{"formula": "ZrTa2S2Se4", "sg": "P3m1, trigonal", "xc": "rev-vdW-DF2", "volume [Å³/atom]": 22.7}